Q: What does PBEsol give for CsCl-type RuSi (Pm-3m) (-1.5% uniaxial strain along [001])?
A: The lowest optical phonon frequency at Γ (imaginary shown as negative) is 245.3 cm^-1.

Q: What does PBE+D3(BJ) give for In2Al3As5 (C2)?
A: The CBM effective mass is 0.06 m_0.